DFT results

SnGe3Se4 in P21/m, sheet, 2 layers | rev-vdW-DF2 | average nearest-neighbor distance ⟨d$_{NN}$⟩ 2.594 Å | thickness between the outermost atoms 8.397 Å | avg. interlayer spacing 5.701 Å
In$_3$STe$_2$, ultrathin sheet | DFT (PBEsol) | average nearest-neighbor distance ⟨d$_{NN}$⟩ 2.626 Å | thickness between the outermost atoms 5.741 Å | length of lattice vector a 7.126 Å | mean interatomic distance between tellurium and its 3 nearest neighbouring atoms 2.824 Å | mean interatomic distance between sulfur and its 3 nearest neighbouring atoms 2.527 Å
NiTi$_2$(111) slab in No. 225, film thickness 10.0 Å | DFT (PBEsol) | average nearest-neighbor distance ⟨d$_{NN}$⟩ 2.479 Å | slab thickness between the outermost nuclei 8.184 Å | separation of the closest pair of atoms 2.472 Å
3R-CaSi2 in R-3m, (10-11) surface, 19.4 Å film | DFT (PBEsol) | average nearest-neighbor distance ⟨d$_{NN}$⟩ 2.589 Å | slab thickness between the outermost nuclei 17.00 Å | separation of the closest pair of atoms 2.352 Å
HfTi2V2N5 in Immm, (001) surface, 15.0 Å film | DFT (PBEsol) | average nearest-neighbor distance ⟨d$_{NN}$⟩ 2.034 Å | slab thickness between the outermost nuclei 13.55 Å | separation of the closest pair of atoms 1.953 Å
BiBr$_3$ (bismuth bromide) in No. 12, ultrathin sheet, 2 layers thick | PBE+D3(BJ) | average nearest-neighbor distance ⟨d$_{NN}$⟩ 2.887 Å | thickness between the outermost atoms 9.822 Å | avg. interlayer spacing 6.459 Å
HfZrO$_4$ (HZO) in No. 59, (100) slab, film thickness 5.3 Å | DFT-LDA | average nearest-neighbor distance ⟨d$_{NN}$⟩ 2.071 Å | slab thickness between the outermost nuclei 3.662 Å | separation of the closest pair of atoms 2.008 Å
C$_4$HfMo$_2$Ti(010) slab in No. 12, film thickness 4.7 Å | DFT (PBE) | average nearest-neighbor distance ⟨d$_{NN}$⟩ 2.079 Å | slab thickness between the outermost nuclei 3.172 Å | separation of the closest pair of atoms 2.022 Å
CrMo3C2N2 in P-6m2, (11-20) surface, 5.6 Å film | DFT (PBEsol) (remark: doubtful) | average nearest-neighbor distance ⟨d$_{NN}$⟩ 2.003 Å | slab thickness between the outermost nuclei 4.153 Å | separation of the closest pair of atoms 1.871 Å
Bi$_6$SSe$_2$Te$_6$, ultrathin sheet | DFT (PBE) | average nearest-neighbor distance ⟨d$_{NN}$⟩ 3.065 Å | thickness between the outermost atoms 7.218 Å | length of lattice vector a 7.478 Å | mean interatomic distance between selenium and its 6 nearest neighbouring atoms 3.109 Å | mean interatomic distance between sulfur and its 6 nearest neighbouring atoms 3.068 Å
CuP2 in P21/c, (001) surface, 10.3 Å film | DFT (PBEsol) | average nearest-neighbor distance ⟨d$_{NN}$⟩ 2.210 Å | slab thickness between the outermost nuclei 9.187 Å | separation of the closest pair of atoms 2.166 Å
FeSi-type ruthenium monosilicide(001) slab in No. 198, film thickness 4.7 Å | DFT (PBEsol) | average nearest-neighbor distance ⟨d$_{NN}$⟩ 2.378 Å | slab thickness between the outermost nuclei 3.007 Å | separation of the closest pair of atoms 2.375 Å